Computed values

amorphous In-Ga-Zn-O (In:Ga:Zn = 2:1:1), In atom (neighbours O at 2.03, 2.13, 2.14, 2.17 and 2.23 Å; nearest metal Ga at 3.10 Å; 4.31 Å from the defect) at an O vacancy with one H 3.2 Å away (charge 0; as H on metal; the missing O was bonded to 2 Ga and 1 Zn; the metals nearest to the vacant site are Ga at 1.8 Å, In at 1.9 Å, Zn at 1.9 Å, Ga at 3.2 Å and Ga at 3.3 Å) by LAK on r²SCAN geometries (remark: a learned potential made the glass; this form is never the stable one in HSE06) => l = 0 component of the spin population in the atom's PAW augmentation sphere 0.002 electrons, p-orbital spin population in the atom's PAW sphere 0.001 electrons, n$_{d}$↑ − n$_{d}$↓ in the atom's PAW sphere 0.000 electrons
RuAl (No. 221), Ca$_{\mathrm{Ru}}$ center, Δμ$_{i}$ ≤ 0 and vacancy E$_{f}$ ≥ 0 as the only bounds on the rich limits, no limits from other compounds by r²SCAN (remark: not checked against measurements) => dissolution energy of Ca from bulk Ca (Ru-rich) 2.41 eV, dissolution energy of Ca from bulk Ca (Al-rich) 0.99 eV
CO on clean Re(0001), not dissociated, surface concentration 0.95E14 cm-2 by rev-vdW-DF2 (remark: the same calculation in r2SCAN+rVV10 missed its lab check) => adsorption energy (negative if bound) -2.00 eV
HCOOH* dissociation to HCOO* + H* on CH$_{3}$/Ru(0001) with 5.9 CH$_{3}$ species/nm², 1.02 nm² surface supercell by rev-vdW-DF2 (remark: this method missed its lab check on clean surfaces' barriers; any barrier to entering the layer is left out) => transition-state energy referenced to the vapor-phase reactant -0.57 eV
AlN(0001) with 3/4 ML of F (1 ML = one per top-layer Al atom), C atom (bonded to 3 H and N; C-N 1.45 Å; one of 6 alike) of intact adsorbed Hf(NMe2)4, at a coverage of 1.00/nm² by r²SCAN+rVV10 (remark: the slab has an unscreened polarization field; partly dissociated, with a bond stretched by over 18%; a bond of the surface opens) => min. C-H bond distance 1.09 Å, max. C-H bond distance 1.10 Å, Δz above the uppermost heavy atom of the adsorbate-free surface 3.9 Å
reaction Ni(CH2CHCH2)(Cp)* → Ni(cyclo[CCHCHCHCH])(CH2CHCH2)* + H* on Ni-terminated δ-Ni2Si(100) (axes b < a < c) precovered with 3.8 Cl per nm², 1.05 nm² surface supercell by RPBE//rev-vdW-DF2 (remark: the layer rearranges into a higher form than its reference, and a lower one may exist; it binds differently on the clean surface) => transition-state energy relative to that on the clean surface, both referenced to the gas phase 1.41 eV
amorphous In-Ga-O with In:Ga = 2:1, In atom (bonded to 5 O and 1 H; to 6 O without the defect; 2.07 Å from the defect) at an O vacancy holding one H (charge -1; as H on metal; the missing O was bonded to 4 In; nearest metals In at 2.1 Å, In at 2.2 Å, In at 2.3 Å, In at 2.4 Å and Ga at 2.7 Å) by HSE06 on r²SCAN geometries (remark: such values missed their lab check, which had only other elements; a learned potential made the glass; it may ionize in a larger cell; metals trap two of the electrons, and in HSE06 such forms are almost never as stable as charge +1; the sign means little, as η is near 1) => ¹¹⁵In C_Q 266 MHz
gaseous WH2(O)Cl2 by ωB97X-D3(BJ) => dipole moment 0.75 D
amorphous In-Ga-O with In:Ga = 1:2, O atom (of a hydroxyl; neighbours In at 2.14 Å (which has 5 O), In at 2.30 Å (5 O), Ga at 2.34 Å (6 O); H at 0.998 Å; 1.0 Å from the defect) at interstitial H (charge -1; as a hydroxyl; nearest metals In at 2.5 Å, In at 2.5 Å, In at 2.5 Å, Ga at 2.9 Å and Ga at 3.1 Å) by r²SCAN ΔSCF (remark: a learned potential made the glass; metals trap two of the electrons, and in HSE06 such forms are almost never as stable as charge +1; includes a lasting rearrangement of the glass; without the cell's charged background, about 0.2 eV higher per unit of positive charge) => O 1s core-level binding energy shift relative to the O average in the defect-free film 0.76 eV
the reaction Al(CH3CH(CH2)CH3)3I* → Al(CH3CH(CH2)CH3)3* + I* on Al/Cu-terminated η2-CuAl(001) (axes b < c < a) by optB88-vdW//rev-vdW-DF2 (remark: the same calculation in rev-vdW-DF2 missed its lab check) => activation energy (E$_{a}$) relative to the adsorbed reactant state 0.18 eV
an As dangling bond (backed by one As, one Ga and one In) with added SH near the interface of Al2O3 on As-terminated In0.5Ga0.5As(001), 0.9 Å into the In0.5Ga0.5As from interface 1, the upper As-terminated (001) face of In0.5Ga0.5As against Al2O3 by HSE (remark: one site in one model; the carrier is trapped on other atoms nearby; the site was built around H, so may be tight; a lower structure may be missing; the passivant also bonds to other atoms; not checked against measurements) => E$_{B}$ vs. free SH radical, positive if bound, constant charge 0 2.15 eV, binding energy (bound if positive) w.r.t. the free SH radical, p-type limit with E$_{F}$ at the VBM of In$_{0.5}$Ga$_{0.5}$As 2.15 eV
hydroxylated anatase TiO$_{2}$ (001) facet with 4.7 singly coordinated OH groups per nm², Hf atom (bonded to 4 N, and to 2 O of the surface) of intact adsorbed Hf(NMe2)4, at a coverage of 0.78/nm² by r²SCAN on r²SCAN+rVV10 geometries (remark: the real surface's full reconstruction is left out; at best metastable, as a reacted form is lower) => Bader atomic charge q(Hf) in the electronic ground state 2.46 e, atoms-in-molecules (AIM) charge on Hf with the core vacancy present and its charge counted 2.48 e, number of electrons gained by the adsorbate on core-hole formation from Bader analysis, which overestimates the charge transfer 0.33
cleavage of hydrogen from surface-bound C$_{2}$H$_{6}$, with C$_{2}$H$_{5}$ and H both staying adsorbed, on Ni$_{2}$Al$_{3}$(10$\bar{1}$1) terminated by aluminum by harmonic transition-state theory on optB88-vdW//rev-vdW-DF2 (remark: the same calculation in rev-vdW-DF2 missed its lab check on barriers) => 200 °C forward rate constant, log10(k/s⁻¹) 0.9, 300 °C forward rate constant, log10(k/s⁻¹) 2.6, 400 °C forward rate constant, log10(k/s⁻¹) 3.9, log10(k$_{rev}$/s⁻¹) at 300 °C, per site at unit coverages -1.2, common logarithm of the reaction probability per molecule striking the surface from the gas at 300 °C -8.8
cubic Sc$_{2}$O$_{3}$ (No. 206), Mg$_{\mathrm{Sc}}$–N$_{\mathrm{O}}$ center, lowest formation energy configuration for each q by DD-r²SCAN (remark: not checked against measurements) => V$_{rel}$ (q = +3, E$_{F}$ = VBM) 7.3 Å3, relaxation volume for q = +3, E$_{F}$ at the CBM 11.2 Å3
W(110) with no preadsorbed species, band of the Hf-Cl stretch of Cl bonded to Hf (one mode per cell) at the reacting site after the step HfCl4 → HfCl3* + Cl*, 1.1 nm² supercell by rev-vdW-DF2 (remark: not checked against measurements; the product may have lower forms) => integrated IR absorption intensity per cell, polarised along the surface normal 18 km/mol
the reaction Mo(NH)I* → MoI* + NH* on Mo/N-terminated β-Mo2N(001) by harmonic transition-state theory on rev-vdW-DF2 (remark: this method missed its lab check on barriers; a lower path, on which other bonds change too, may exist) => log10(k$_{rev}$/s⁻¹) at 300 °C, per site at unit coverages 6.0